Computed values

With r2SCAN meta-GGA, we obtain for Ba1 Cu1 Mg1 (100) (space group #129) (10.8 Å thick) a specific surface energy of 0.7 J/m2.
With HSE12s, we obtain for Nb2Cu3Al (space group P63/mmc) a magnetization M of 0.3 μB per atom.
With r2SCAN meta-GGA, we obtain for a (100)-cut slab of Hf1 O8 Ti2 W1 (approximately 10 Å in thickness, {100}-oriented in the parent tetragonal frame, sulfur in place of the outermost oxygen) a magnetization M of 0.2 μB per atom.
Calculations on neutral V$_{Sn}$ (next to 3 S and 3 Se) in ordered HfSnS$_{3.5}$Se$_{0.5}$ (space group #156) (calculated in a cell of 36 atoms) with TPSS yield a calculated widest gap in the density of states around E$_F$ of 0.539 eV and a calculated E$_{gap}$ (HOMO-LUMO) of 0.539 eV.
With DFT (PBEsol), we obtain for a neutral Al-on-Pt antisite in PtNi3Al4 (space group I4/mmm) (32-atom cell, from the pure elements) a formation enthalpy of 2.5 eV.
With vdW-DF-C09, we obtain for P substituting for S (next to 1 Cr and 2 In) in a sheet of InCrS3 (1 in 12) a total spin magnetic moment of the cell of 11 μ_B and a maximum atom-resolved spin moment of 3.010 μ_B.
With r2SCAN meta-GGA, we obtain for C2 N2 Nb1 Zr3 (11$\bar{2}$0) (space group #187) (4.8 Å thick) a D(E) averaged from about 0.2 eV below to about 0.2 eV above E$_F$ of 0.642 states/eV per atom.
Calculations on Ca1 Ge1 O5 Zr1 (space group #2) with r2SCAN meta-GGA yield an a of 5.578 Å, a b-axis lattice constant of 5.791 Å and a cell parameter along the c axis of 7.469 Å.
Calculations on Ca1 I1 Te1 Tl1 (space group #160) with HSE06 hybrid DFT (remark: doubtful) yield an effective mass of electrons of 0.86 m₀.
With HSE06 hybrid DFT, we obtain for a neutral Te vacancy (next to 4 Ge and 2 Sn) in SnGe3SeTe3 (space group Cm) (48-atom cell) a calculated E$_{gap}$ (HOMO-LUMO) of 0.170 eV.
Calculations on Ba1 F6 V2 (11$\bar{2}$0) (space group #162) (8.3 Å thick) with HSE06 hybrid DFT (remark: not the ground state) yield a mean nearest-neighbour (NN) spacing of 2.098 Å, a height difference between the highest and lowest nuclei in the film of 7.268 Å and a closest atom–atom distance of 1.994 Å.
Calculations on Ni$_{Co}$ in Co1 Ir1 Mg1 Zr1 (space group #216) (1 out of 8) with r2SCAN meta-GGA yield a D(E) averaged from about 0.4 eV below to about 0.4 eV above E$_F$ of 0.470 states/eV per atom, a spin polarisation near the Fermi level of -5.30 % and a maximum atom-resolved spin moment of 1.297 μ_B.
With r2SCAN meta-GGA, we obtain for Mo1 V3 (010) (space group #63) (4.2 Å thick) a specific surface energy of 2.8 J/m2.
Calculations on Be6Cd2Zn4Te11Br (space group Cm) (close pair) with r2SCAN meta-GGA yield a minimum distance between the two bromine atoms of 3.803 Å.
Calculations on Mg1 Pb4 S4 Se1 (100) (space group #12) (11.8 Å thick) with r2SCAN meta-GGA yield a calculated bandgap energy of 1.5 eV.
Calculations on C1 Sb2 Ti6 (101) (space group #225) (14.3 Å thick) with PET-OMat-S (machine-learned potential) yield a specific surface energy of 1.3 J/m2.
Calculations on Bi2 Ca1 In2 Sn1 (space group #26) with DFT (PBEsol) yield a D(E) averaged from about 0.4 eV below to about 0.4 eV above E$_F$ of 0.428 states/eV per atom.
Calculations on Co2 Sc1 Sn1 (space group #123) with DFT (PBEsol) yield a D(E) averaged from about 0.4 eV below to about 0.4 eV above E$_F$ of 0.599 states/eV per atom, a spin polarisation near the Fermi level of 11.39 %, a G$_{Hill}$ of 66.16 GPa, a VRH Young's modulus of 172.7 GPa, a single-crystal elastic constant C11 of 233.4 GPa and a single-crystal elastic constant C12 of 85.11 GPa.
With HSE06 hybrid DFT, we obtain for neutral V$_{Sr}$ (site 2 of 2) in La1 Na1 S4 Sr2 (space group #10) (pure-element reservoirs, 32-atom supercell) (remark: doubtful: it includes the strain energy of another functional's geometry) a formation enthalpy of 7.9 eV.
Calculations on a (10-10) film of Pd2Ga2Al (about 11 Å thick (on the ordered crystal's own axes), with Tl for the outermost Ga) with HSEsol yield a D(E) averaged from about 0.2 eV below to about 0.2 eV above E$_F$ of 0.318 states/eV per atom.
Calculations on neutral W$_{Rh}$ in Ir1 Rh1 W2 (space group #139) (calculated in a cell of 32 atoms) with HSEsol yield a D(E) averaged from about 0.4 eV below to about 0.4 eV above E$_F$ of 0.418 states/eV per atom.
Calculations on Ag1 As4 Ba2 Cu2 Li1 (space group #115) with r2SCAN meta-GGA yield a crystal density of 6.404 g/cm³, a mean nearest-neighbour (NN) spacing of 2.735 Å, a mean bond length at the Ag site for 4-fold coordination of 2.719 Å and a mean bond length at the Li site for 4-fold coordination of 2.719 Å.
With r2SCAN meta-GGA, we obtain for neutral Cl$_{i}$ in Cl6 K2 Mn1 Na1 (space group #87) (pure-element reservoirs, 30-atom supercell) a formation enthalpy of 1.3 eV.
Calculations on ordered YTe$_{0.5}$Se$_{0.5}$ (110) (space group #99) (14.5 Å thick) with DFT (PBEsol) yield a work function Φ of 3.0 eV.